| Compound | System | Theory | Remark | Result |
|---|---|---|---|---|
| bare w-ZnO(101̄0) | ordered monolayer of the alcohol C12H26O (R-OH → RO* + H*, R = dodecyl, H* on a surface anion), packing density 2.98 molecules/nm², 1 per supercell | rev-vdW-DF2 | not checked against measurements | reaction energy per molecule (from the uncoated surface and the gas, negative if favourable) -2.29 eV; reaction energy per area (from the uncoated surface and the gas, negative if favourable) -6.8 eV/nm² |
| bare TiC(100) surface | ordered monolayer of the thiol C4H10S (R-SH → RS* + ½ H2, R = butyl), packing density 4.29 molecules/nm², 2 per supercell | r²SCAN+rVV10 on rev-vdW-DF2 geometries | not checked against measurements | reaction energy per molecule (from the uncoated surface and the gas, negative if favourable) -0.94 eV; work function of the uncoated surface 4.55 eV |
| clean platinum (111) surface | ordered monolayer of the phosphonic acid C8H19O3P (R-PO(OH)2 → RPO3* + H2, R = octyl), packing density 3.75 molecules/nm², 1 per supercell | rev-vdW-DF2 | not checked against measurements | reaction energy per molecule (from the uncoated surface and the gas, negative if favourable) -0.39 eV; reaction energy per area (from the uncoated surface and the gas, negative if favourable) -1.5 eV/nm²; work function of the uncoated surface 5.99 eV |
| hydroxyl-terminated α-Al₂O₃(11̄02) (4.1 terminal + 4.1 bridging OH per nm²) | ordered monolayer of the silanetriol C18H40O3Si (O-H* + R-Si(OH)3 → O-Si(OH)2R* + H2O, R = octadecyl), packing density 4.11 molecules/nm², 1 per supercell | r²SCAN+rVV10 on rev-vdW-DF2 geometries | not checked against measurements; the silanes aren't cross-linked | reaction energy per molecule (from the uncoated surface and the gas, negative if favourable) -3.40 eV |
| clean titanium (0001) surface | ordered monolayer of the amine C18H39N (R-NH2 → RNH2*, R = octadecyl), packing density 5.39 molecules/nm², 2 per supercell | optB88-vdW on rev-vdW-DF2 geometries | not checked against measurements; r2SCAN+rVV10's magnetism here may be an artefact; without spin, though the layer may be magnetic | reaction energy per molecule (from the uncoated surface and the gas, negative if favourable) -3.09 eV |
| clean tantalum (110) surface | ordered monolayer of the sulfonic acid C4H10O3S (R-SO3H → RSO3* + ½ H2, R = butyl), packing density 5.21 molecules/nm², 2 per supercell | optB88-vdW on rev-vdW-DF2 geometries | not checked against measurements | reaction energy per molecule (from the uncoated surface and the gas, negative if favourable) -2.93 eV |
| bare tetragonal SrTiO3(001), TiO2-ended | ordered monolayer of the thiol C6H6S (R-SH → RS* + H*, R = phenyl, H* on a surface anion), packing density 4.95 molecules/nm², 3 per supercell | optB88-vdW on rev-vdW-DF2 geometries | not checked against measurements; not every molecule is bonded to the surface; protons moved, so the layer isn't quite the equation's product | reaction energy per molecule (from the uncoated surface and the gas, negative if favourable) -1.38 eV |
| bare Ir(111) | ordered monolayer of the carboxylic acid C12H24O3 (R-COOH → RCOO* + ½ H2, R = 11-hydroxyundecyl), 3.93 molecules per nm², 1 per cell | r²SCAN+rVV10 on rev-vdW-DF2 geometries | not checked against measurements; a thicker slab probably binds a little more strongly | reaction energy per molecule (from the uncoated surface and the gas, negative if favourable) -1.87 eV |
| pristine Ta-terminated θ-TaN (0001) surface | ordered monolayer of the carboxylic acid C19H38O2 (R-COOH → RCOO* + ½ H2, R = octadecyl), packing density 3.84 molecules/nm², 2 per supercell | BEEF-vdW on rev-vdW-DF2 geometries | not checked against measurements; the uncoated surface has a lower, rebuilt form; a carboxylate has bent over, and binds through its carbon too; a packing with broken molecules is lower, so the layer may not last | reaction energy per molecule (from the uncoated surface and the gas, negative if favourable) -3.85 eV |
| bare RuAl(110) | ordered monolayer of the thiol C11H22S (R-SH → RS* + ½ H2, R = undec-10-enyl), 3.19 molecules per nm², 2 per cell | rev-vdW-DF2 | not checked against measurements; r2SCAN+rVV10's magnetism here may be an artefact | reaction energy per molecule (from the uncoated surface and the gas, negative if favourable) -2.88 eV; reaction energy per area (from the uncoated surface and the gas, negative if favourable) -9.2 eV/nm²; work function of the uncoated surface 4.97 eV |
| bare TiN(100) | ordered monolayer of the carboxylic acid C12H25NO2 (R-COOH → RCOO* + ½ H2, R = 11-aminoundecyl), 4.48 molecules per nm², 2 per cell | rev-vdW-DF2 | not checked against measurements | reaction energy per molecule (from the uncoated surface and the gas, negative if favourable) -3.24 eV; reaction energy per area (from the uncoated surface and the gas, negative if favourable) -14.5 eV/nm²; work function of the uncoated surface 3.19 eV |
| bare GaN(101̄0) surface | ordered monolayer of the amine C12H27N (R-NH2 → RNH2*, R = dodecyl), packing density 2.43 molecules/nm², 2 per supercell | rev-vdW-DF2 | not checked against measurements; protons moved, so the layer isn't quite the equation's product | reaction energy per molecule (from the uncoated surface and the gas, negative if favourable) -2.76 eV; reaction energy per area (from the uncoated surface and the gas, negative if favourable) -6.7 eV/nm² |
| adsorbate-free rutile-type SnO₂(110) | ordered monolayer of the carboxylic acid C8H8O2 (R-COOH → RCOO* + H*, R = benzyl, H* on a surface anion), packing density 3.11 molecules/nm², 2 per supercell | optB88-vdW on rev-vdW-DF2 geometries | not checked against measurements; sensitive to the slab's thickness | reaction energy per molecule (from the uncoated surface and the gas, negative if favourable) -3.02 eV |
| (0001) face of α-quartz (SiO₂) carrying 9.7 geminal silanol groups per square nanometre | ordered monolayer of the aminosilane C10H16F9NSi (O-H* + R-SiMe2(NMe2) → O-SiMe2R* + HNMe2, R = 1H,1H,2H,2H-perfluorohexyl), packing density 3.25 molecules/nm², 2 per supercell | r²SCAN+rVV10 on rev-vdW-DF2 geometries | not checked against measurements | reaction energy per molecule (from the uncoated surface and the gas, negative if favourable) -0.51 eV |
| bare ZrN(100) surface | ordered monolayer of the carboxylic acid C13H26O2 (R-COOH → RCOO* + ½ H2, R = dodecyl), packing density 4.77 molecules/nm², 1 per supercell | optB88-vdW on rev-vdW-DF2 geometries | not checked against measurements | reaction energy per molecule (from the uncoated surface and the gas, negative if favourable) -4.43 eV |
| clean aluminum (111) surface | ordered monolayer of the thiol C10H5F17S (R-SH → RS* + ½ H2, R = 1H,1H,2H,2H-perfluorodecyl), packing density 2.42 molecules/nm², 1 per supercell | r²SCAN+rVV10 on rev-vdW-DF2 geometries | not checked against measurements; a thicker slab binds a little more weakly | reaction energy per molecule (from the uncoated surface and the gas, negative if favourable) -1.96 eV |
| bare WC(0001), ending in W | ordered monolayer of the phosphonic acid C18H39O3P (R-PO(OH)2 → RPO3H* + ½ H2, R = octadecyl), 4.55 molecules per nm², 1 per cell | BEEF-vdW on rev-vdW-DF2 geometries | not checked against measurements | reaction energy per molecule (from the uncoated surface and the gas, negative if favourable) -3.47 eV; work function of the uncoated surface 5.09 eV |
| clean hexagonal La₂O₃(0001) | ordered monolayer of the amine C12H27N (R-NH2 → RNH2*, R = dodecyl), packing density 2.99 molecules/nm², 2 per supercell | rev-vdW-DF2 | not checked against measurements | reaction energy per molecule (from the uncoated surface and the gas, negative if favourable) -1.60 eV; reaction energy per area (from the uncoated surface and the gas, negative if favourable) -4.8 eV/nm² |
| clean rhenium (0001) surface | ordered monolayer of the carboxylic acid C7H6O2 (R-COOH → RCOO* + ½ H2, R = phenyl), packing density 5.08 molecules/nm², 2 per supercell | BEEF-vdW on rev-vdW-DF2 geometries | not checked against measurements | reaction energy per molecule (from the uncoated surface and the gas, negative if favourable) -1.37 eV; work function of the uncoated surface 5.24 eV |
| bare CoSi2(111), ending in a Si-Co-Si trilayer | ordered monolayer of the carboxylic acid C13H26O2 (R-COOH → RCOO* + ½ H2, R = dodecyl), packing density 5.47 molecules/nm², 2 per supercell | rev-vdW-DF2 | not checked against measurements; includes a rearrangement of the surface | reaction energy per molecule (from the uncoated surface and the gas, negative if favourable) -1.28 eV; reaction energy per area (from the uncoated surface and the gas, negative if favourable) -7.0 eV/nm² |
| clean gold (111) surface | ordered monolayer of the alkyne C12H5F17 (R-C≡CH → RCC* + ½ H2, R = 1H,1H,2H,2H-perfluorodecyl), packing density 2.75 molecules/nm², 1 per supercell | r²SCAN+rVV10 on rev-vdW-DF2 geometries | not checked against measurements; without the herringbone reconstruction | reaction energy per molecule (from the uncoated surface and the gas, negative if favourable) -0.83 eV; work function of the uncoated surface 5.28 eV |
| bare RuO₂(110) surface | ordered monolayer of the thiol C12H26S (R-SH → RS* + H*, R = dodecyl, H* on a surface anion), packing density 2.55 molecules/nm², 1 per supercell | optB88-vdW on rev-vdW-DF2 geometries | not checked against measurements; r2SCAN+rVV10's magnetism here may be an artefact; without spin, though the layer may be magnetic | reaction energy per molecule (from the uncoated surface and the gas, negative if favourable) -3.68 eV |
| 4H-SiC (0001) bearing a single OH on each uppermost Si atom | ordered monolayer of the aminosilane C12H29NSi (O-H* + R-SiMe2(NMe2) → O-SiMe2R* + HNMe2, R = octyl), packing density 2.44 molecules/nm², 1 per supercell | BEEF-vdW on rev-vdW-DF2 geometries | not checked against measurements; on the hexagonally stacked one of this polytype's two terraces | reaction energy per molecule (from the uncoated surface and the gas, negative if favourable) -0.24 eV |
| clean niobium (110) surface | ordered monolayer of the thiol C18H38S (R-SH → RS* + ½ H2, R = octadecyl), packing density 5.21 molecules/nm², 2 per supercell | rev-vdW-DF2 | not checked against measurements | reaction energy per molecule (from the uncoated surface and the gas, negative if favourable) -4.02 eV; reaction energy per area (from the uncoated surface and the gas, negative if favourable) -20.9 eV/nm²; work function of the uncoated surface 4.68 eV |